Simulation summary

According to PBEsol, Mo2Nb2TaW6 (Cm, #8) ((100) biaxial strain, ε = -2%) has an atomic volume of 16 Å³/atom.

At the r2SCAN level, Ga4Pd (Ccce, #68) (remark: doubtful) shows a mean density of states in a window of roughly ±0.2 eV centred on E_F of 0.321 states/eV per atom.